Simulation summary

RuCu3Al6 (space group P3m1, no. 156), substitutional Si on the Al site (site 3 of 6), 1 of 24 replaced
functional: r2SCAN+rVV10
density of states within about 0.4 eV of the Fermi energy: 0.195 states/eV per atom

V2GaC MAX phase, substitutional Al on the Ga site, 1 of 8 replaced
functional: r2SCAN
density of states within about 0.4 eV of the Fermi energy: 0.557 states/eV per atom

TiTaNiAu (space group P4mm, no. 99)
functional: HSE12s
density of states within about 0.4 eV of the Fermi energy: 0.386 states/eV per atom

Hf9TiN4 (space group P1, no. 1), well-separated dopants
functional: r2SCAN-L
density of states within about 0.4 eV of the Fermi energy: 0.566 states/eV per atom

LuCuZnAs2 (space group P3m1, no. 156), neutral interstitial Cu, 30-site supercell
functional: PBEsol
density of states within about 0.4 eV of the Fermi energy: 0.174 states/eV per atom

TiTaW2 (space group F-43m, no. 216), neutral W vacancy (next to 4 Ta and 4 W), 32-site supercell
functional: PBEsol
density of states within about 0.4 eV of the Fermi energy: 1.016 states/eV per atom

FeNi3P2 (space group C2/c, no. 15)
functional: HSE12s
density of states within about 0.4 eV of the Fermi energy: 0.240 states/eV per atom

Ca2Pt3CuAl4 (space group C222, no. 21)
functional: r2SCAN
density of states within about 0.4 eV of the Fermi energy: 0.470 states/eV per atom

TiCo2Pt (space group P4/mmm)
functional: PBEsol
density of states within about 0.4 eV of the Fermi energy: 1.002 states/eV per atom
G_VRH: 149.4 GPa
isotropic Young's modulus in the Voigt–Reuss–Hill (VRH) scheme: 374.5 GPa
c11: 401.8 GPa
c12: 177.4 GPa
c13: 183.5 GPa

IrRhCoAl3 (space group P4mm, no. 99), substitutional Pt on the Ir site, 1 of 4 replaced
functional: optPBE-vdW
density of states within about 0.4 eV of the Fermi energy: 0.373 states/eV per atom
spin polarisation in the vicinity of the Fermi level: 11.17 %
net spin magnetic moment per cell: 1.639 Bohr magnetons
largest atomic spin magnetic moment: 0.504 Bohr magnetons

Be7FeCu8 (space group Cmmm, no. 65), middle dopant pair
functional: PBEsol
density of states within about 0.4 eV of the Fermi energy: 0.391 states/eV per atom
spin polarisation in the vicinity of the Fermi level: -34.09 %
net spin magnetic moment per cell: 4.067 Bohr magnetons
largest atomic spin magnetic moment: 2.164 Bohr magnetons

Ba2Cu2Cr2Te5S (space group Pm, no. 6)
functional: r2SCAN
density of states within about 0.4 eV of the Fermi energy: 0.212 states/eV per atom
spin polarisation in the vicinity of the Fermi level: 88.29 %
largest atomic spin magnetic moment: 3.315 Bohr magnetons

CaMg2Au2 (space group P4/mmm, no. 123)
functional: OFR2
density of states within about 0.4 eV of the Fermi energy: 0.454 states/eV per atom

AgNbSeS2 (space group Cmc21, no. 36)
functional: r2SCAN
density of states within about 0.4 eV of the Fermi energy: 0.090 states/eV per atom
enthalpy of mixing ΔH_mix from the Cmcm end members AgNbSe3 and AgNbS3: 0.097 meV per atom

Ti4Co (space group I4/m, no. 87), substitutional Fe on the Co site, 1 of 5 replaced
functional: PBEsol
density of states within about 0.4 eV of the Fermi energy: 1.300 states/eV per atom

BaAgGaGe2 (space group I-4m2), Pb substituting for Ga, 1 in 5
functional: r2SCAN
density of states within about 0.4 eV of the Fermi energy: 0.293 states/eV per atom

TaW3Se7Te (space group P3m1), Bi substituting for Te, 1 in 4
functional: rVV10
density of states within about 0.4 eV of the Fermi energy: 0.203 states/eV per atom

Sc2VIr5B2 (space group P4/mbm)
functional: PBEsol
density of states within about 0.4 eV of the Fermi energy: 0.546 states/eV per atom
spin polarisation in the vicinity of the Fermi level: 21.11 %
largest atomic spin magnetic moment: 0.551 Bohr magnetons

Nb2WMoSe8 (space group P3m1, no. 156)
functional: r2SCAN
density of states within about 0.4 eV of the Fermi energy: 0.378 states/eV per atom

Mg5Zn2In (space group Fmmm, no. 69), substitutional Au on the In site, 1 of 4 replaced
functional: HSE12
density of states within about 0.4 eV of the Fermi energy: 0.293 states/eV per atom

Sc3RuCo2Ga3 (space group P31m), neutral Ru-on-Ga antisite, 27-atom cell
functional: SOGGA
density of states within about 0.4 eV of the Fermi energy: 0.853 states/eV per atom
spin polarisation in the vicinity of the Fermi level: -5.79 %
net spin magnetic moment per cell: 1.998 Bohr magnetons
largest atomic spin magnetic moment: 0.501 Bohr magnetons

Pt6Ga8Ge (space group R-3, no. 148)
functional: BEEF-vdW
density of states within about 0.4 eV of the Fermi energy: 0.204 states/eV per atom

Sr3Ti2RuO9 (space group P-3m1, no. 164)
functional: r2SCAN
density of states within about 0.4 eV of the Fermi energy: 0.151 states/eV per atom
spin polarisation in the vicinity of the Fermi level: -98.11 %
largest atomic spin magnetic moment: 1.251 Bohr magnetons

Y5Zn2Bi (space group I4/mcm, no. 140), neutral Y vacancy (12-fold site), 32-site supercell
functional: PBEsol
density of states within about 0.4 eV of the Fermi energy: 0.955 states/eV per atom

Ti5Al2C2N (space group R-3m), neutral O interstitial, 40-atom cell
functional: OFR2
density of states within about 0.4 eV of the Fermi energy: 0.377 states/eV per atom

HfNb2Se6, substitutional Sb on the Nb site in a sheet, 1 of 6 replaced
functional: optB88-vdW
density of states within about 0.4 eV of the Fermi energy: 0.408 states/eV per atom

TiNi6Ge (space group P4/mmm, no. 123), neutral Ge vacancy, 32-site supercell
functional: LDA
density of states within about 0.4 eV of the Fermi energy: 0.870 states/eV per atom

Pd2As3N (space group P21, no. 4)
functional: SCAN
density of states within about 0.4 eV of the Fermi energy: 0.284 states/eV per atom

Ba3Au2In7 (space group R-3m, no. 166)
functional: MS-B86bl
density of states within about 0.4 eV of the Fermi energy: 0.482 states/eV per atom

SrCuZn3 (space group C2/c), Ba substituting for Sr, 1 in 6
functional: PBEsol
density of states within about 0.4 eV of the Fermi energy: 0.537 states/eV per atom

Zr2NiAl8 (space group P4/mmm, no. 123)
functional: PBEsol
density of states within about 0.4 eV of the Fermi energy: 0.382 states/eV per atom

ScNi4Au (space group F-43m, no. 216), neutral Ni vacancy, 24-site supercell
functional: BEEF-vdW
density of states within about 0.4 eV of the Fermi energy: 1.069 states/eV per atom
spin polarisation in the vicinity of the Fermi level: -21.22 %
net spin magnetic moment per cell: 3.141 Bohr magnetons
largest atomic spin magnetic moment: 0.307 Bohr magnetons